## InGa3AlNAs4 in Cm, monoclinic
MACE-MPA-0 (machine-learned potential) results
shear modulus (Hill average): 31.09 GPa
Young's modulus (Hill average): 81.06 GPa
Poisson's ratio (Hill average): 0.303
Vickers hardness (empirical estimate): 4.695 GPa
longitudinal speed of sound in a polycrystal: 4.645 km/s
transverse speed of sound in a polycrystal: 2.467 km/s